DFT results

| crystal | space group | case | lab value | method | remark | result |
|---|---|---|---|---|---|---|
| ZrMo3S5Te3 | P3m1 | neutral Te-on-S antisite (site 2 of 5), 36-atom cell, from the pure elements | - | HSE06+D3(BJ) | doubtful: it includes the strain energy of another functional's geometry | E_f 0.43 eV |
| Co5NiAl6 | P2/m | In substituting for Al (site 3 of 3), 1 in 18 | - | GGA-PBEsol | - | electronic density of states near the Fermi level (within about 0.4 eV) 0.558 states/eV per atom |
| FeNiGe | P6̄2m | - | - | SevenNet-l3i5 (machine-learned potential) | - | V/N 12.4 Å3/atom |
| CuInS₂ (copper indium sulfide) | R3m | (112̄0) surface, slab thickness = 5.8 Å | CuInS2 (I-42d): ionisation energy 5.05 eV | GGA-PBEsol | - | valence band maximum below the vacuum level 4.82 eV |
| Co₂PdNi | I4̄m2 | (100) surface, slab thickness = 7.3 Å | - | r2SCAN meta-GGA | - | average nearest-neighbour interatomic distance 2.457 Å; film thickness measured between the outermost atomic centers 5.788 Å; shortest interatomic distance d_min 2.404 Å |
| Ta₅W₃ | P4/mmm | neutral W_Ta (site 2 of 3), 32-site supercell | - | HSE06 hybrid DFT | - | electronic density of states near the Fermi level (within about 0.4 eV) 0.730 states/eV per atom |
| Sc₆Sb₃AsSe₂ | C2/m | - | - | HSE06 hybrid DFT | - | electronic density of states near the Fermi level (within about 0.4 eV) 0.316 states/eV per atom |
| ordered ScTe₀.₅Se₀.₅ | R3̄m | neutral Teᵢ, supercell size: 28 atoms, reference: pure elements | - | HSE06 hybrid DFT | doubtful: it includes the strain energy of another functional's geometry | E_f 3.38 eV |
| CrMn₂Ni | Fm3̄m | Sn_Cr, 1 of 8 replaced | - | GGA-PBEsol | doubtful | lattice parameter a 5.699 Å; average nearest-neighbor distance at the 8-coordinate dopant site 2.565 Å; volume change per atom 2.971 % |
| Zr2RuGa8 | P4/mmm | neutral Ru-on-Zr antisite, 44-atom cell | - | r2SCAN meta-GGA | - | average displacement of first-nearest-neighbor atoms away from the defect site -0.089 Å; maximum displacement of a host atom from its unrelaxed position 0.141 Å |
| IrTe₅ | - | slab model of the (010) surface, ~8 Å thick, outermost Te replaced by S | - | GGA-PBEsol | - | vacuum work function 5.13 eV |
| ZrPtGa₂ | Pnma | - | - | GGA-PBEsol | without LO-TO splitting | highest phonon wavenumber at q = 0 (without LO–TO splitting) 260 cm⁻¹ |